First-principles data

r2SCAN+rVV10 with HSE06 band edges gives CeO$_{2}$ (110) [Fm-3m] on a ZrGeTe$_{4}$ (010) [Cmc2$_{1}$] substrate a valence offset (film less substrate) of -2.20 eV and a conduction offset (film less substrate) of 0.642 eV.
r2SCAN+rVV10 with HSE06 band edges gives BaSi$_{2}$O$_{5}$ (100) [Pnma] on a WSe$_{2}$ (0001) [P6$_{3}$/mmc] substrate a valence offset (film less substrate) of -0.910 eV and a conduction offset (film less substrate) of 4.36 eV.